{"compound": "aqueous cleavage of the As-O bond of As(OH)2-OAs(OH)2 (a cluster model of the native oxide of a III-V compound of As) by water", "system": "+3 explicit H2O, pure H2O, associative", "method": "PBE0-D3(BJ)/SMD//B3LYP-D4", "remark": "this method missed its lab check", "Gibbs free energy barrier at 25 °C (largest rise from the reactants or any preceding minimum) [kJ/mol]": 78.4, "decadic logarithm of the Eyring–Polanyi rate per bond in s⁻¹ at 25 °C in neat water": -0.9}
{"compound": "the aqueous cleavage of the Si-Ge bond of SiH2F-GeH3 (a cluster model of SiGe) by HF2⁻", "system": "3 further explicit waters, etchant at 1 mol/L, associative path", "method": "PBE0-D3(BJ)/SMD//B3LYP-D4", "remark": "this method missed its lab check; ωB97M-V's barriers for Ge and SiGe are far above those from measured etch rates", "Gibbs free energy barrier at 25 °C (largest rise from the reactants or any preceding minimum) [kJ/mol]": 51.6, "log10 of the per-bond transition state theory rate in s⁻¹ at 25 °C in 1 M etchant": 3.8}
{"compound": "wet-etch reaction in which liquid water breaks the Si-Si bond of silicon modeled as a Si(OH)3-SiH2OH cluster", "system": "+3 explicit H2O, pure H2O, associative", "method": "r²SCAN-D4/SMD//B3LYP-D4", "remark": "this method missed its lab check", "Gibbs free energy barrier at 25 °C (largest rise from the reactants or any preceding minimum) [kJ/mol]": 103.4, "decadic logarithm of the Eyring–Polanyi rate per bond in s⁻¹ at 25 °C in neat water": -5.3}
{"compound": "wet-etch reaction in which NH3 in water breaks the Si-Si bond of silicon modeled as a SiH(SiH3)2-SiH3 cluster", "system": "3 additional explicit H₂O, etchant at 1 mol L⁻¹, alternative pathway (direct, no adduct) rather than the lowest found", "method": "LC-ωPBE-D3(BJ)/SMD//B3LYP-D4", "remark": "this method missed its lab check; rough, as a constrained structure stands in for a saddle", "Gibbs free energy barrier at 25 °C (largest rise from the reactants or any preceding minimum) [kJ/mol]": 165.6}